HSE06 predicts that cubic SrCaSi (space group F-43m) has an electron effective mass of 0.48 m_e.
HSE06 predicts that orthorhombic SnCSi6 (space group Pmm2) has a formation energy of 0.3 eV/atom.
MACE-MPA-0 (machine-learned potential) predicts that tetragonal Zr4AuCu (space group I422) has a formation energy of -0.2 eV/atom.
SOGGA gives tetragonal IrPd3 (space group I4/mmm) a resistivity times mean free path, ρλ (in the basal plane) of 5.320 10⁻¹⁶ Ω m² and a resistivity times mean free path, ρλ (along c) of 8.740 10⁻¹⁶ Ω m².
SevenNet-0 (machine-learned potential) predicts that trigonal RbPtO6Br (space group P312) (remark: without LO-TO splitting) has a highest zone-center phonon of 633 cm-1.
optB88-vdW predicts that Rh2CuAl3 (space group P4/mmm) has a calculated band gap of 0.0 eV.
r2SCAN gives triclinic CaGe2O5 a calculated band gap of 3.5 eV.
r2SCAN gives orthorhombic ZnSbTe (space group Pmn21) a volume of 27 Å³/atom.
rVV10 predicts that Sb3InSe2S2Te2 (space group Cm) (on the lattice of Sb3GaSe2S2Te2) has a lowest optical phonon at the zone centre (negative if imaginary) of 32.17 cm⁻¹.
HSE06 predicts that trigonal Pb4Cd2Se5Te (space group P-3m1) (+1.5% biaxial strain in the (0001) plane) has a calculated smallest direct gap of 0.864 eV, an energy relative to the unstrained cell of 3.153 meV/atom and a mean in-plane stress, positive in tension of 1.191 GPa.
r2SCAN+D3(BJ)-ATM gives Sc2C (space group P-3m1) (-0.5% biaxial strain in the (0001) plane) a density of states within about 0.2 eV of the Fermi level of 0.745 states/eV per atom, a mean Fermi velocity of 2.213 10⁵ m/s, an energy relative to the unstrained cell of 0.735 meV/atom and a mean in-plane stress, positive in tension of -1.317 GPa.
SevenNet-0 (machine-learned potential) predicts that cubic Sr3BaO4 (space group Pm-3m) has a volume of 19 Å³/atom.
HSE03+SOC predicts that TiGa2Al (space group I-4m2) has a volume of 16 Å³/atom.
SevenNet-0 (machine-learned potential) gives orthorhombic Ba2Pd2SiGe5 (space group Amm2) (+3.6% shear strain between [010] and [100]) (remark: without LO-TO splitting) a highest zone-center phonon of 297 cm-1.
r2SCAN predicts that tetragonal AgSc2BiSe2 (space group I-4m2) has a highest zone-centre vibration of the computed cell of 273.6 cm⁻¹.
MACE-MPA-0 (machine-learned potential) gives L21 Fe2GaV a volume of 12 Å³/atom.
HSE06 predicts that cubic La3Ge (space group Pm-3m) (remark: doubtful) has a mean Fermi velocity of 4.210 10⁵ m/s.
r2SCAN gives R-Nb2O5 (space group C2/m) (-3% uniaxial strain along [001], other dimensions held) an energy relative to the unstrained cell of 11.22 meV/atom and a uniaxial stress, positive in tension of -9.354 GPa.
SCAN gives cubic TiNbAl4 (space group F-43m) a volume of 16 Å³/atom.
r2SCAN predicts that PdAg8 (space group I4/mmm) has a density of 10.55 g/cm³ and a mean distance to the nearest neighbour of 2.868 Å.
r2SCAN predicts that Y3Zn2CdIn6 (space group C2/m) has a lowest optical phonon at the zone centre (negative if imaginary) of 44.16 cm⁻¹.
TPSS predicts that orthorhombic Nb3Mo (space group Cmcm) has a density of states within about 0.2 eV of the Fermi level of 1.038 states/eV per atom.
r2SCAN predicts that Cs3RbLi2P2 (space group Pm) (+3% uniaxial strain along [100], other dimensions held) (remark: without LO-TO splitting) has a highest zone-center phonon of 495 cm-1.
MS2 predicts that trigonal Al3As2Sb (space group P3m1) (+2% biaxial strain in the (0001) plane, other dimensions held) has a calculated smallest direct gap of 1.184 eV.
M06 gives trigonal MgHg2Te3 (space group P3m1) a calculated band gap of 1.2 eV.
HSE06 gives tetragonal HfTiZn2 (space group P4mm) (on the lattice of HfTiAg2) a density of states within about 0.2 eV of the Fermi level of 0.401 states/eV per atom and a mean Fermi velocity of 4.982 10⁵ m/s.
PBEsol predicts that NbZr3 (space group Pmm2) has an electron-phonon coupling constant λ of 1.006 and an electrons' mean free path at 300 K of 2.231 nm.
DSH predicts that monoclinic Na2YBiTe4 (space group P2/m) (+2% biaxial strain in the (100) plane, other dimensions held) has a calculated smallest direct gap of 2.157 eV.
HSE06 gives tetragonal SrCa2Ag (space group P4mm) a density of states within about 0.2 eV of the Fermi level of 0.828 states/eV per atom and a mean Fermi velocity of 3.965 10⁵ m/s.
HSE06 predicts that triclinic Ba2Ga2TaNbO10 (space group P-1) (-1.2% biaxial strain in the (001) plane) has a calculated smallest direct gap of 4.815 eV.
SCAN+rVV10 gives TlGaO2Cl2 (space group C2/c) an energy of mixing from TlOCl and GaOCl in the Pmmn structure of 16.83 meV/atom.
HSE06 predicts that L11 PtCu (at 9 GPa) (remark: without LO-TO splitting) has a highest zone-center phonon of 252 cm-1.